Simulation summary

| formula | symmetry | case | theory | calculated band gap [eV] |
|---|---|---|---|---|
| ZrIn₃ | I4/mmm | (100) surface plane, 4.2 Å film | hybrid DFT (HSE06) | 0.00 |
| CaPS₃ | C2/m | - | HSE06+D3(BJ) | 3.62 |